Computed values

At the r2SCAN+rVV10 level, a T-phase (P42/nmc) Hf<sub>0.5</sub>Zr<sub>0.5</sub>O<sub>2</sub> (112) film with 8 layers of metal ions and vacuum on both sides (indexed on a 3.6 × 3.6 × 5.2 Å cell, Hf and Zr in alternate planes, with 2 H2O taken up on each face per 37 Å² cell) (remark: not checked against measurements; it may have no barrier to the lower form; sensitive to the arrangement of H; only metastable) shows an ECoN in cation layer 7 (numbered from the side with the higher vacuum level) of 6.2 and an ECoN in cation layer 8 (numbered from the side with the higher vacuum level) of 6.4.